Calculated properties

[MS-PBEl] tetragonal Ti3ScP2 (I4mm): density of states within about 0.2 eV of the Fermi energy = 0.762 states/eV per atom
[DFT-PBEsol] orthorhombic WNbB2 (Amm2): density of states within about 0.2 eV of the Fermi energy = 0.367 states/eV per atom, Fermi-surface average of vF = 5.948 10⁵ m/s
[DFT (LDA)] monoclinic HfTi2S4Se2 (Cm), pressurized to 4 GPa: density of states within about 0.2 eV of the Fermi energy = 0.230 states/eV per atom
[LAK] cubic Hg2C (Fm-3m): density of states within about 0.2 eV of the Fermi energy = 0.361 states/eV per atom, Fermi-surface average of vF = 4.726 10⁵ m/s